Calculated properties

W₂S₃Se in R3m, #160; PET-MAD-S 1.6+D3(BJ) (machine-learned potential); compression modulus 65 GPa
RbLiBr₂ in Immm, #71; HSE12s; calculated band gap 5.5 eV
CaLaPdAu, (110)-oriented slab, t ≈ 10 Å, outermost Au atoms replaced with Ni; HSE; work function φ 2.6 eV
Ti₂PdSi₂(100) surface in P4/mbm, #127, 9.3-Å-thick slab; optB86b-vdW (remark: doubtful: it includes the strain energy of another functional's geometry); surface energy γ 2.3 J/m2
La2AuGe in Fm-3m, (110) surface, 5.3 Å film; optPBE-vdW (remark: doubtful); density of states N(E) averaged over approximately EF ± 0.2 eV 1.188 states/eV per atom
LiC₂HO₂(010) surface in P1̄, #2, 9.4-Å-thick slab; SCAN; E_vac − E_VBM 6.7 eV
Rh₂Au₃Zn₄(101̄0) surface in P3̄m1, #164, 3.7-Å-thick slab; r2SCAN+D3(BJ)+SOC (remark: doubtful); density of states N(E) averaged over approximately EF ± 0.2 eV 0.358 states/eV per atom
Ga₂SeSTe in Cc, #9; HSE; V/N 28 A^3/atom
RuNi₄Pd in P4/mmm, #123; PET-OMat-S (machine-learned potential); V/N 12 A^3/atom
MoNi₂Zn(110) surface in P4/mmm, #123, 7.4-Å-thick slab; HSE; calculated band gap 0.0 eV
Ca2PdH4 in I4/mmm, neutral Cu interstitial, 35-atom cell; r²SCAN; calculated maximum gap around the Fermi energy 0.295 eV; calculated occupied-unoccupied gap 0.000 eV
YAuCuIn in F4̄3m, #216; r2SCAN+SOC (remark: doubtful: it includes the strain energy of another functional's geometry); enthalpy of formation -0.6 eV/atom
CdZrF₆ in Fm3̄m, #225; HSEsol; calculated minimum direct band gap 8.481 eV
Zn₂Cr₃GaSe₈ in R3̄m, #166; PBE0 (remark: not the ground state); calculated maximum gap around the Fermi energy 1.661 eV; calculated occupied-unoccupied gap 1.661 eV; largest single-site spin moment (m_max) 3.124 μ_B
RaAg2SnSe4 in I222, (100) surface, 10.5 Å film; HISS (remark: doubtful: the cells may differ in a second way, such as a distortion that only some of them made, so their differences needn't come from the stated change); E_vac − E_VBM 6.0 eV
Ca2FeN2 in C2/m, (001) surface, 22.5 Å film; HSE (remark: not the ground state); net spin moment 0.5 μB per atom